First-principles data

[Boltzmann equation in r2SCAN+rVV10] Cu2BeSiS4 (I-4): share of the lattice thermal conductivity that is tunnelling between modes at 300 K by the Boltzmann equation in r2SCAN = 1.41 %, ratio of the best direction's lattice thermal conductivity to the worst's at 300 K by the Boltzmann equation in r2SCAN = 1.01, lattice thermal conductivity in its worst direction at 300 K by the Boltzmann equation in r2SCAN = 8.45 W/(m K), mean width of the phonons, as a share of their frequency, in r2SCAN with dispersion forces at 300 K = 1.7 %, mean lattice thermal conductivity at 300 K by the Boltzmann equation in r2SCAN = 8.48 W/(m K)
[r2SCAN] RaGe6N8 (Imm2): formation energy = -0.34 eV per atom
[Boltzmann equation in r2SCAN] Ag3PS4 (Pmn21): mean width of the phonons, as a share of their frequency, at 300 K by the Boltzmann equation in r2SCAN = 17.05 %
[r2SCAN] Ni3Sn4 (C2/m): mean ε2 of the transitions between bands from 800 to 2500 nm = 36.6, mean absorption of a small sphere in water from 700 to 1350 nm = 4.9 μm² per μm³, mean absorption of a small sphere in water from 400 to 700 nm = 13.3 μm² per μm³